In2O3 glass, reaction In-O + NH3 → In-NH2 + H-O of one molecule with one In-O bond, at one 2.24 Å bond picked as typical, with the attacked In bonded to 6 O, and the leaving O to 4 In at angles of 99°, 100° and 103° to the bond by transition-state theory on r2SCAN+rVV10 (remark: not checked against measurements; a learned potential made the glass; other bonds change too; the search is unsure in glasses with a metal; rough, as the saddle's unstable mode wasn't resolved; the attacked bond doesn't fully break; includes a lasting rearrangement of the glass; no tunnelling or back reaction) -> log10 of the rate per bond in s⁻¹ (in equilibrium with the gas at 1 bar, 400 °C) -17.3, log10 of the rate per bond in s⁻¹ (in equilibrium with the gas at 1 bar, 900 °C) -8.0
H-terminated Si0.5Ge0.5(100)-(2×1), one H per dimer atom, with added O at 1.6 nm⁻², recoil ejection of SiO2 from the surface, kick along the outward normal to the group SiO2 as a whole with ligands that it shared with its neighbours, which has 1 Si-Si, 1 Si-Ge and 2 O-Si bonds to the surface and whose Si lies 2.70 Å below the highest atom, 1.22 nm² cell at 0 K by r2SCAN molecular dynamics (remark: not checked against measurements) -> outward kinetic energy left to the SiO once it has escaped (estimated after a recoil of 13.35 eV) 0.30 eV, outward kinetic energy left to the SiO once it has escaped (estimated after a recoil of 14.08 eV) 1.56 eV, outward kinetic energy left to the SiO once it has escaped (estimated after a recoil of 16.57 eV) 3.52 eV